DFT results

| Compound | Symmetry | Case | Theory | Density of states within about 0.2 eV of the Fermi level [states/eV per atom] |
|---|---|---|---|---|
| AuHf₄S₈(001) slab | F-43m | 10.4 Å thick film | MS-PBEl | 0.242 |